Simulation summary

formula & symmetry & case & functional & remark & calculated lowest direct band-gap energy E_dir [eV] \\
\hline
carbon dioxide & R-3c & at 3 GPa & r²SCAN+D3(BJ) & - & 7.674 \\
TaNiGa & F-43m & +1% biaxial strain in the (001) plane & r²SCAN & - & 0.476 \\
LiNaK2Te2 & P-4m2 & - & DSH & - & 3.852 \\
double perovskite TaLa2NaO6 & - & ε_[100] = +1%, uniaxial & rev-vdW-DF2 & - & 4.375 \\
aluminum tetraoxycarbide & Cmc2_1 & biaxial ε∥ = -0.5%, (001) plane & r²SCAN+D3(BJ)-ATM & - & 4.549 \\
ordered Zn0.5Cd0.5O & P4/mmm & ε_[001] = +1.2%, uniaxial & HSE & doubtful & 2.660 \\
MgGeO2 & P6_3mc & - & HSE & - & 2.569 \\
Mg6GeO8 & Fm-3m & at 12 GPa & TPSS & - & 4.705 \\
Al4GeHfO10 & Amm2 & - & HSE & - & 5.884 \\
Zn4BeS5 & I-4m2 & lattice fixed to that of BeZn4Se5 & PBEsol0+SOC & - & 3.520 \\
Cd2HgBe2S5 & R3m & - & GAM & - & 1.363 \\
SnSi5 & I-4m2 & lattice fixed to that of GeSi5 & HISS & - & 0.923 \\
ZnBeTe2 & R3m & - & r²SCAN & - & 2.532 \\
ordered InSe0.25S0.75 & Cm & - & HSE06+D3(BJ) & - & 1.490 \\
LiIBr2 & R-3m & - & WC & - & 0.701 \\
ZnMg2O3 & Cc & - & B1WC & - & 3.873 \\